First-principles data

La3AgAu3Sn4 (Cm) by DFT-PBEsol => theoretical density 9.908 g cm⁻³, average distance from each atom to its closest neighbor 2.884 Å, unit-cell parameter a 17.17 Å, cell parameter along the b axis 4.679 Å, c-axis lattice parameter 7.337 Å, conventional unit-cell parameter β 115.2 °
ordered Mg0.5Zn0.5O (Pmc2_1, No. 26), neutral vacancy on the Mg sublattice (V_Mg), 32-atom cell, μi = μi(pure element) by DFT-PBE => ΔEf 8.1 eV
ordered Ge0.5Si0.5O2 (I4_1md, No. 109) by SevenNet-0 (machine-learned potential) => cell volume per atom 9 Å³/atom
ordered MoS0.5Se1.5 (P3m1, No. 156), neutral Mo interstitial (Mo_i), cell size N_atoms = 24 by PBE+D3(BJ) => calculated HOMO-LUMO gap 0.000 eV